Within r2SCAN, Be on Ga's site next to P on N's site in wurtzite GaN [P63mc] (charge +1, C1 symmetry, local vibrational mode: the 4th highest of 8, mostly of atoms other than the defect's Be, in a phonon gap) (remark: its lab check passed, but had no case like this) is found to have a harmonic frequency of 477 cm-1. A Mo atom (in Cl3MoO; bonded to O and 3 Cl, and to 3 Rh of the surface) of the adsorbed product of the step MoOCl4 → MoOCl3* + Cl* on bare Rh(111) (coverage 1.01 per nm²) was studied in PBEsol ΔSCF on r2SCAN+rVV10 geometries (remark: not checked against measurements; the product may have lower forms; less sure for a transition metal in a compound), where its ΔBE(Mo 3d5/2) vs. Mo bonded to O and 4 Cl in MoOCl4(g) (adsorbate-free surface work function added) equals -5.09 eV. An O atom (bonded to 3 Al at 1.76 to 1.84 Å; 4.5 Å from the defect's centre; 2.4 Å into the amorphous Al2O3 from the interface) at an O vacancy (charge +2; 4.3 Å into the amorphous Al2O3 from the interface) in a stack of Al2O3 film on the Si(001) substrate was studied in r2SCAN ΔSCF on HSE06 geometries (remark: atoms' shifts narrowly missed their lab check; one small model of the interface; includes a wider rearrangement of the stack; an unsure alignment), where its core-level shift (CLS) of O 1s from its mean binding energy inside the pristine (defect-free) amorphous Al2O3 equals 0.58 eV. ScCp3 adsorbed on Al/Sc-terminated Al3Sc(111) precovered with 15.3 Al per nm² (lateral cell area: 2.03 nm²) was studied in r2SCAN+rVV10//rev-vdW-DF2 (remark: the same calculation in rev-vdW-DF2 missed its lab check on clean surfaces; the surface itself rearranges), where its adsorbate binding energy (negative = attractive) equals -0.94 eV and its change in E_ads with respect to the pristine surface (positive = less strongly bound) equals 0.53 eV.